1. LiNaS2Zn (P3m1), +0.75% (0001) biaxial strain: rSCAN average volume per atom 18 Å3/atom
2. Ba2Fe2O7 (Fd-3m): DFT-r2SCAN average volume per atom 13 Å3/atom
3. AgLaPb (P63mc): AM05 average volume per atom 27 Å3/atom
4. CGe6Si5 (Pm), pressure: 3 GPa: PET-OMAD-S (machine-learned potential) average volume per atom 19 Å3/atom